Computed values

With r2SCAN+rVV10 shifted to the HSE06 gap, we obtain for DyPaSe4 (C2/m) a principal refractive index at 589 nm (axis close to the bc-plane normal) of 2.54, a refractive index along the b axis at 589 nm of 3.07 and a refractive index (589 nm, 6° from c) of 3.10.

Calculations on C10H10Cl2N2O (P-1) with r2SCAN+rVV10 shifted to the HSE06 gap yield a principal refractive index at 589 nm (axis close to the bc-plane normal) of 1.71, a refractive index n for 589 nm light polarised nearly perpendicular to (010) of 1.81 and a refractive index (589 nm, 7° from c) of 1.84.

Calculations on CsEuBr3 (Pnma) with r2SCAN+rVV10 shifted to the HSE06 gap yield an a-axis refractive index at 589 nm of 1.74, a refractive index along the b axis at 589 nm of 1.74 and a refractive index at 589 nm for light polarized along c of 1.73.

Calculations on CaMnF5 (P21/c) with r2SCAN+U shifted to the HSE06 gap yield a refractive index at 589 nm for light polarized along c of 1.44, a RI (589 nm, ⊥ bc plane) of 1.51 and a refractive index along the b axis at 589 nm of 1.52.

With r2SCAN shifted to the HSE06 gap, we obtain for KSrPO4 (Pnma) an a-axis refractive index at 589 nm of 1.66, a refractive index along the b axis at 589 nm of 1.65 and a refractive index at 589 nm for light polarized along c of 1.65.

Calculations on CaSn(AsO4)2 (C2/m) with r2SCAN shifted to the HSE06 gap yield a refractive index along the b axis at 589 nm of 1.76, a n(589 nm) at 13° from the a axis of 1.76 and a refractive index (589 nm, 12° from c) of 1.81.

With r2SCAN shifted to the HSE06 gap, we obtain for trizinc diarsenate (C2/c) a refractive index (589 nm, 27° from c) of 1.74, a refractive index along the b axis at 589 nm of 1.76 and a n(589 nm) at 45° from the a axis of 1.76.

With r2SCAN+U shifted to the HSE06 gap, we obtain for TiNbO4 (C2/m) a refractive index (589 nm, 35° from c) of 2.24, a RI at 589 nm (vibration direction 9° from b) of 2.41 and a n(589 nm) at 51° from the a axis of 2.98.

With r2SCAN+rVV10 shifted to the HSE06 gap, we obtain for TlAg2RuCl6 (R-3) a refractive index perpendicular to the c axis at 589 nm of 2.02 and a refractive index at 589 nm for light polarized along c of 2.09.

With r2SCAN shifted to the HSE06 gap, we obtain for FrCm(SeO4)2 (P-3) a refractive index perpendicular to the c axis at 589 nm of 1.65 and a refractive index at 589 nm for light polarized along c of 1.67.

Calculations on LiUF5 (I41/a) with r2SCAN+U shifted to the HSE06 gap yield a refractive index perpendicular to the c axis at 589 nm of 1.60 and a refractive index at 589 nm for light polarized along c of 1.58.

With r2SCAN shifted to the HSE06 gap, we obtain for calcium zirconium borate (R-3) a refractive index perpendicular to the c axis at 589 nm of 1.82 and a refractive index at 589 nm for light polarized along c of 1.74.

Calculations on alluaudite-type Na3In2(PO4)3 with r2SCAN shifted to the HSE06 gap yield a refractive index (589 nm, 35° from c) of 1.64, a refractive index along the b axis at 589 nm of 1.65 and a n(589 nm) at 11° from the a axis of 1.66.

Calculations on Na3Bi2SbS6 (C2/m) with r2SCAN shifted to the HSE06 gap yield a refractive index (589 nm, 35° from c) of 3.12, a n(589 nm) at 50° from the a axis of 3.49 and a refractive index along the b axis at 589 nm of 3.49.

With r2SCAN shifted to the HSE06 gap, we obtain for Tl2Ca3O6 (Pbam) an a-axis refractive index at 589 nm of 2.31, a refractive index along the b axis at 589 nm of 2.40 and a refractive index at 589 nm for light polarized along c of 2.28.

Calculations on RbAlVF6 (Imma) with r2SCAN+U shifted to the HSE06 gap yield an a-axis refractive index at 589 nm of 1.44, a refractive index along the b axis at 589 nm of 1.45 and a refractive index at 589 nm for light polarized along c of 1.44.

With r2SCAN shifted to the HSE06 gap, we obtain for Cu2CdSiSeS3 (Cm) a refractive index along the b axis at 589 nm of 2.78, a refractive index at 589 nm for light polarized along c of 2.78 and a RI (589 nm, ⊥ bc plane) of 2.85.

With r2SCAN shifted to the HSE06 gap, we obtain for Rb2Tl2PoO6 (C2/m) a refractive index along c* at a wavelength of 589 nm of 2.03, an a-axis refractive index at 589 nm of 2.32 and a refractive index along the b axis at 589 nm of 2.35.

With r2SCAN+rVV10 shifted to the HSE06 gap, we obtain for C20H16Cd2N10O16 (P-1) a RI at 589 nm (vibration direction 45° from b) of 1.58, a n(589 nm) at 47° from the a axis of 2.08 and a refractive index (589 nm, 26° from c) of 2.25.

With r2SCAN shifted to the HSE06 gap, we obtain for SrZnOSe (P63mc) a refractive index perpendicular to the c axis at 589 nm of 2.33 and a refractive index at 589 nm for light polarized along c of 2.12.

With r2SCAN shifted to the HSE06 gap, we obtain for IrSn3S (C2/c) a refractive index along c* at a wavelength of 589 nm of 4.29, an a-axis refractive index at 589 nm of 4.47 and a refractive index along the b axis at 589 nm of 5.13.

With r2SCAN+rVV10 shifted to the HSE06 gap, we obtain for AgTiPS5 (P-1) a RI at 589 nm (vibration direction 11° from b) of 2.88, a n(589 nm) nearly ⊥ ab of 3.03 and a n(589 nm) at 4° from the a axis of 3.63.

With r2SCAN+U+rVV10 shifted to the HSE06 gap, we obtain for CuMnBr3 (P21/m) a n(589 nm) at 22° from the a axis of 2.05, a refractive index along the b axis at 589 nm of 2.06 and a refractive index (589 nm, 20° from c) of 2.09.

Calculations on InIBr2 (P-1) with r2SCAN+rVV10 shifted to the HSE06 gap yield a n(589 nm) at 42° from the a axis of 2.12, a n(589 nm) at 57° from the a axis of 2.21 and a RI at 589 nm (vibration direction 31° from b) of 2.22.